{"formula": "AlSb", "sg": "F-43m", "case": "substitutional Cu on the Al site at the Al-core 30° Shockley partial, Burgers vector 1/6⟨112⟩, line along ⟨110⟩, glide plane (111), core structure: glide set, with its core atoms paired along the line, one defect per 17.5 Å of line", "xc": "r2SCAN meta-GGA", "shortest interatomic distance to Cu at the core in charge state 0 [Å]": 2.50, "q_Löwdin(Cu) at the dislocation core, defect charge q = 0 [e]": 0.67, "distance of the lowest-energy site from the dislocation core centre, charge state 0 [Å]": 0.6, "excess Voronoi volume, in the undecorated dislocation core, of the lowest-energy site for defect charge 0 [%]": -3.7}